According to PBEsol, Pt₄LaSi in Cmmm, no. 65 (remark: doubtful) has a 193 nm refractive index of 1.860.

At the MS0 level, Ga₄Rh₄ZrHf₃Mg₄ in P4̄3m, no. 215 shows a 193 nm refractive index of 1.206 and an extinction coefficient at 193 nm of 2.255.

According to r²SCAN, Al₃Pt₄La in C2/m, no. 12 (remark: doubtful: two programs disagree under PBEsol) has a 193 nm refractive index of 1.760.

At the LDA level, D03 Ta₃W shows a 193 nm refractive index of 0.918.

At the PBEsol level, GaRhLi₂ in F4̄3m, no. 216 (remark: doubtful: two programs disagree under PBEsol) shows a 193 nm refractive index of 1.192.

According to PBEsol, Ni3Ag5Au4In4 in P-43m (remark: doubtful: two programs disagree under PBEsol) has a 193 nm refractive index of 1.300.

At the rSCAN level, GaRhHfMg in F4̄3m, no. 216 shows a 193 nm refractive index of 1.411 and an extinction coefficient at 193 nm of 2.328.